Computed values

With a collision-limit estimate on r2SCAN-D4//PBE0-D3(BJ), we obtain for the gas-phase reaction In(SiH3)3 → In(SiH3)2 + SiH3 (remark: not checked against measurements) an upper bound on log10(k∞/s⁻¹) at 200 °C of -7.4, an upper bound on log10(k∞/s⁻¹) at 300 °C of -2.8 and an upper bound on log10(k∞/s⁻¹) at 400 °C of 0.3.
Calculations on the gas-phase reaction NbCl5(PH3) → NbCl5 + PH3 with a collision-limit estimate on r2SCAN-D4//PBE0-D3(BJ) (remark: not checked against measurements; at the collision or kT/h limit) yield an upper bound on log10(k∞/s⁻¹) at 400 °C of 13.1.
With a collision-limit estimate on r2SCAN-D4//PBE0-D3(BJ), we obtain for the gas-phase reaction [Ga(vinyl)Cl2]2 → 2 Ga(vinyl)Cl2 (remark: not checked against measurements) an upper bound on log10(k∞/s⁻¹) at 200 °C of 8.9, an upper bound on log10(k∞/s⁻¹) at 300 °C of 10.7 and an upper bound on log10(k∞/s⁻¹) at 400 °C of 12.0.
Calculations on the gas-phase reaction AlMeCl2(C2H4) → AlMeCl2 + C2H4 with a collision-limit estimate on CCSD(T)//PBE0-D3(BJ) (remark: not checked against measurements; at the collision or kT/h limit) yield an upper bound on log10(k∞/s⁻¹) at 300 °C of 13.1.
Calculations on the gas-phase reaction [GaPh3]2 → 2 GaPh3 with a collision-limit estimate on ωB97M-V//PBE0-D3(BJ) (remark: not checked against measurements; the dimer is a loose pair) yield an upper bound on log10(k∞/s⁻¹) at 200 °C of 12.9.
With a collision-limit estimate on ωB97M(2)//PBE0-D3(BJ), we obtain for the gas-phase reaction Ru(PhEt)(tBu-dad) → Ru(PhEt) + tBu-dad (PhEt: ethylbenzene, tBu-dad: 1,4-di-tert-butyl-1,4-diazabutadiene) (remark: not checked against measurements; the functionals disagree widely) an upper bound on log10(k∞/s⁻¹) at 200 °C of -20.7, an upper bound on log10(k∞/s⁻¹) at 300 °C of -13.3 and an upper bound on log10(k∞/s⁻¹) at 400 °C of -8.1.
With a collision-limit estimate on r2SCAN-D4//PBE0-D3(BJ), we obtain for the gas-phase reaction GaCl2(OMe) → GaCl(OMe) + Cl (remark: not checked against measurements) an upper bound on log10(k∞/s⁻¹) at 200 °C of -27.3, an upper bound on log10(k∞/s⁻¹) at 300 °C of -19.6 and an upper bound on log10(k∞/s⁻¹) at 400 °C of -14.1.
Calculations on the gas-phase reaction IrCp(CO)(thf) → IrCp(CO) + THF (thf: tetrahydrofuran) with a collision-limit estimate on CCSD(T)//PBE0-D3(BJ) (remark: not checked against measurements; a ground state's spin is unsure) yield an upper bound on log10(k∞/s⁻¹) at 200 °C of 6.4, an upper bound on log10(k∞/s⁻¹) at 300 °C of 8.7 and an upper bound on log10(k∞/s⁻¹) at 400 °C of 10.3.
With a collision-limit estimate on r2SCAN-D4//PBE0-D3(BJ), we obtain for the gas-phase reaction W(CO)5(PMe3) → W(CO)4(PMe3) + CO (remark: not checked against measurements) an upper bound on log10(k∞/s⁻¹) at 200 °C of -4.9, an upper bound on log10(k∞/s⁻¹) at 300 °C of -0.9 and an upper bound on log10(k∞/s⁻¹) at 400 °C of 1.9.
With a collision-limit estimate on CCSD(T)//PBE0-D3(BJ), we obtain for the gas-phase reaction WCl5(NEtMe) → WCl5 + NEtMe (remark: not checked against measurements; spin-orbit coupling is treated only roughly) an upper bound on log10(k∞/s⁻¹) at 200 °C of -4.5, an upper bound on log10(k∞/s⁻¹) at 300 °C of -0.3 and an upper bound on log10(k∞/s⁻¹) at 400 °C of 2.6.
With a collision-limit estimate on CCSD(T)//PBE0-D3(BJ), we obtain for the gas-phase reaction ReF → Re + F (remark: not checked against measurements; a ground state's spin is unsure) an upper bound on log10(k∞/s⁻¹) at 200 °C of -28.2, an upper bound on log10(k∞/s⁻¹) at 300 °C of -20.7 and an upper bound on log10(k∞/s⁻¹) at 400 °C of -15.4.
Calculations on the gas-phase reaction Sn(allyl)2 → Sn(allyl) + allyl with a collision-limit estimate on ωB97M(2)//PBE0-D3(BJ) (remark: not checked against measurements) yield an upper bound on log10(k∞/s⁻¹) at 200 °C of -1.7, an upper bound on log10(k∞/s⁻¹) at 300 °C of 1.9 and an upper bound on log10(k∞/s⁻¹) at 400 °C of 4.4.
With a collision-limit estimate on ωB97M-V//PBE0-D3(BJ), we obtain for the gas-phase reaction Ba(iPr-amd)2 → Ba(iPr-amd) + iPr-amd (iPr-amd: N,N'-diisopropylacetamidinato) (remark: not checked against measurements) an upper bound on log10(k∞/s⁻¹) at 200 °C of -22.3, an upper bound on log10(k∞/s⁻¹) at 300 °C of -14.5 and an upper bound on log10(k∞/s⁻¹) at 400 °C of -9.1.
With a collision-limit estimate on ωB97M-V//PBE0-D3(BJ), we obtain for the gas-phase reaction Pd(OAc)2 → Pd(OAc) + OAc (remark: not checked against measurements) an upper bound on log10(k∞/s⁻¹) at 200 °C of -15.7, an upper bound on log10(k∞/s⁻¹) at 300 °C of -9.3 and an upper bound on log10(k∞/s⁻¹) at 400 °C of -4.8.
With a collision-limit estimate on CCSD(T)//PBE0-D3(BJ), we obtain for the gas-phase reaction HfI(OMe)3 → Hf(OMe)3 + I (remark: not checked against measurements) an upper bound on log10(k∞/s⁻¹) at 200 °C of -23.0, an upper bound on log10(k∞/s⁻¹) at 300 °C of -15.7 and an upper bound on log10(k∞/s⁻¹) at 400 °C of -10.6.
With a collision-limit estimate on r2SCAN-D4//PBE0-D3(BJ), we obtain for the gas-phase reaction Ba(acnac)2 → Ba(acnac) + acnac (acnac: 4-methylamino-3-penten-2-onato) (remark: not checked against measurements) an upper bound on log10(k∞/s⁻¹) at 200 °C of -24.6, an upper bound on log10(k∞/s⁻¹) at 300 °C of -16.8 and an upper bound on log10(k∞/s⁻¹) at 400 °C of -11.3.